Sr2ZnAsBi (space group Cmc21) | r²SCAN0 (remark: doubtful) | calculated bandgap energy 1.49 eV
barytocalcite BaCaC2O6, (0 1 0) face, 7.8 Å thin film | BEEF-vdW | calculated bandgap energy 3.54 eV
La3Cu2Zn7 (space group C2/m), (1 0 0) face, 8.8 Å thin film | DFT-r2SCAN | calculated bandgap energy 0.00 eV
Rb4ThSe4 (space group P-1) | DFT-PBEsol | calculated bandgap energy 1.71 eV
vanadyl trifluoride (space group P21/c), two-dimensional structure, 2 ML | HISS | calculated bandgap energy 6.42 eV
chalcopyrite lithium aluminum ditelluride, (1 1 0) face, 11.2 Å thin film | DFT-r2SCAN | calculated bandgap energy 2.50 eV
RuCoCu2Al6 (space group P3m1), (11-20) surface, 4.1 Å film | DFT-HSE06 | calculated bandgap energy 0.00 eV
ZnGaBi (space group F-43m), (110) surface, 13.9 Å film | HISS+SOC | calculated bandgap energy 0.00 eV
Pb3SnSe2Te2 (space group Cm), (0 1 0) face, 4.4 Å thin film | HISS | calculated bandgap energy 1.85 eV
LiRuO3 (space group Pnma), (001) surface, 10.0 Å film | DFT-HSE06 (remark: doubtful) | calculated bandgap energy 0.42 eV
CsYbS2 (space group R-3m), (11-20) face, 5.9 Å thin film | HSE12s (remark: 4f levels left out) | calculated bandgap energy 2.67 eV
ZrScPd16 (space group C2/m) | DFT-r2SCAN | calculated bandgap energy 0.00 eV
Pt4Ag, thin film exposing the (101) face, t_film ≈ 10 Å, surface ∥ parent {531}_cubic, outermost Pt → Pd | DFT-PBEsol | calculated bandgap energy 0.00 eV
Y3CuAl5 (space group P-62m) | DFT-HSE06 | calculated bandgap energy 0.00 eV
Sc6FeZn5 (space group Immm), (001) surface, 6.9 Å film | DFT-HSE06 | calculated bandgap energy 0.00 eV
YbRu2Si2, thin film exposing the (100) face, approximately 8 Å thick, with Fe on the outermost Ru sites | DFT-r2SCAN (remark: 4f levels left out) | calculated bandgap energy 0.00 eV